Calculations on Gd_Ga in wurtzite gallium(III) nitride (electrically neutral) with r²SCAN + T-matrix (remark: not checked against measurements) yield a lowest phonon resonance frequency (sharp or broad resonance) in the scattering phase shifts of 2.6 THz.